Simulation summary

DFT (r2SCAN) gives LiScSi2O6 (space group C2/c) an electron effective mass of 4.20 electron masses. r²SCAN with spin–orbit coupling gives Mn2RhIr9 (space group P4/mmm) a magnetic anisotropy constant of -10.5 MJ/m³ and a magnetic anisotropy energy of -5.5 meV per magnetic atom. DFT (r2SCAN) predicts that FeSmSb3 (space group Pbcm) has a mean Bader charge (Sm) of 1.53 e, a mean Bader charge (Fe) of 0.16 e and a mean Bader charge (Sb) of -0.56 e. DFT (r2SCAN) predicts that KMnTeO6 (space group P312) has an electron effective mass of 2.60 electron masses. DFT (r2SCAN) gives MnCe2N3 (space group Immm) an interband ε2 (3 eV) of 9.7 and an interband ε2 (5 eV) of 6.5. DFT (r2SCAN) predicts that Zr2Pd2In (space group P42/mnm) has a mean interband ε2 from 800 to 2500 nm of 36. DFT (r2SCAN) gives In2CuPt9 (space group P4/mmm) a plasma frequency of 4.76 eV, a rms Fermi velocity of 3.76 ×10⁵ m/s, a resistivity times mean free path of 9.11 ×10⁻¹⁶ Ω m², a lowest plasma frequency of 4.14 eV, a highest plasma frequency of 5.05 eV and a resistivity times mean free path along best axis of 8.08 ×10⁻¹⁶ Ω m². r²SCAN shifted to the HSE06 gap predicts that Cd2LiIO6 (space group R-3) has a refractive index at long wavelengths of 1.94, an electronic permittivity of 3.78, a refractive index at 589 nm of 1.98, a birefringence at long wavelengths of 0.015, a birefringence at 589 nm of 0.015 and a Abbe number of 34.